formula	space group	system	theory	remark	result	experiment
triclinic strontium lanthanum ruthenium oxide (Sr2LaRuO6)	No. 2	-	PBEsol	not the ground state; without LO-TO splitting	ω_max(Γ) 717 cm⁻¹	-
NbGa	Cmcm	-	r²SCAN+SOC	-	density of states N(E) averaged over approximately EF ± 0.2 eV 0.249 states/eV per atom; average band velocity magnitude at EF 4.260 10⁵ m/s	-
tetragonal ordered LiI0.5Br0.5	No. 122	-	PBEsol	-	bulk modulus B0 18 GPa	-
cubic ordered Ga0.75Al0.25Sb	No. 215	external pressure of 2 GPa	r2SCAN	-	orientation-averaged phonon thermal conductivity at 300 K 41.23 W/m-K; isotopically pure lattice thermal conductivity κ_pure at 300 K, averaged over x, y and z 42.39 W/m-K	-
hexagonal Ba-Bi compound BaBi	No. 187	-	r2SCAN	without LO-TO splitting	ω_max(Γ) 102 cm⁻¹	-
Pt3TeS2Se3	Cm	-3% uniaxial strain along [010]	r²SCAN+D3(BJ)	-	atomic volume 21.2 Å³/atom	-
hexagonal potassium calcium yttrium fluoride (KCaYF6)	No. 174	-	HSE06	-	theoretical min. direct gap 9.684 eV; directional harmonic mean hole mass ⟨1/mh*⟩⁻¹ 5.620 m_0; isotropic shear modulus μ (Hill approximation) 36.80 GPa; VRH Young's modulus 94.94 GPa; Hill-averaged Poisson ratio 0.290; longitudinal acoustic velocity (polycrystalline average) 5.656 km s⁻¹	-
orthorhombic aluminum orthoarsenate (AlAsO4)	No. 65	-	PBEsol	-	directional harmonic mean hole mass ⟨1/mh*⟩⁻¹ 1.236 m_0; isotropic shear modulus μ (Hill approximation) 147.6 GPa; VRH Young's modulus 363.6 GPa; Hill-averaged Poisson ratio 0.231; longitudinal acoustic velocity (polycrystalline average) 9.137 km s⁻¹; isotropic aggregate VS 5.402 km s⁻¹	-
cubic Nb-In compound Nb3In	No. 223	-0.5% (110) biaxial strain	LDA (VWN)	-	theoretical bandgap 0.00 eV	unstrained Nb3In (Pm-3n): band gap = 0 eV (a metal, no gap)
monoclinic ordered In0.75Al0.25Sb0.25As0.75	No. 8	-	PBEsol	-	lowest zone-center optical phonon frequency (negative if imaginary) 36.31 cm⁻¹	-
Ti6PtAl2	P-62m	-	PBEsol	-	theoretical bandgap 0.00 eV	-
rhombohedral Li5HF4	No. 166	(0001) biaxial strain, ε∥ = +3%, ε⊥ = 0	r²SCAN+rVV10	-	energy relative to the unstrained structure 7.495 meV atom⁻¹; avg. in-plane stress (+ = tension) 4.750 GPa	-
tetragonal ordered ZnS0.5Se0.5	No. 115	+0.8% (001) biaxial strain	LDA	-	energy relative to the unstrained structure 0.727 meV atom⁻¹; avg. in-plane stress (+ = tension) 0.744 GPa	-
monoclinic cesium aluminum selenide (CsAlSe3)	No. 9	-	PBEsol	doubtful	electron effective mass m* 1.19 m_0	-
monoclinic Y-Zn-Al compound Y2ZnAl6	No. 12	-	PBEsol	doubtful: it relaxed to a cell whose proportions differ from the given one's by over 8%	lowest zone-center optical phonon frequency (negative if imaginary) 89.43 cm⁻¹; basal-plane resistivity due to electron-phonon scattering at 300 K 18.14 μΩ cm; ρph(300 K) along c 23.63 μΩ cm; electron-phonon coupling strength λ 0.234; electronic mean free path at T = 300 K 13.13 nm	-
orthorhombic Ru-Rh-Ni-Al compound Ru2RhNiAl4	No. 25	uniaxially strained by -2% along [100]	HISS	-	density of states N(E) averaged over approximately EF ± 0.2 eV 0.140 states/eV per atom; energy relative to the unstrained structure 5.620 meV atom⁻¹; uniaxial tensile stress (negative in compression) -7.040 GPa	-